Computed values

Within HSE06, a Pt–Se defect pair (Pt_Si–Se_Si) in Si (charge +1, spin 1/2, about C1 symmetry, nucleus: Se with 3 Si at 2.43 Å and 1 Pt at 2.52 Å, part of the defect, 2.52 Å from the atom with the most spin) (remark: sensitive to the k-mesh; rough, as it's sensitive to the k-mesh; the isotropic part lacks core polarization; in a test radical the isotropic part was over 25% off the all-electron value) is found to have a smallest-magnitude principal value of the ⁷⁷Se hyperfine tensor of -23.7 MHz, a selenium-77 hyperfine interaction tensor eigenvalue with the second-largest absolute value of -26.2 MHz and a largest-magnitude principal value of the ⁷⁷Se hyperfine tensor of -35.5 MHz.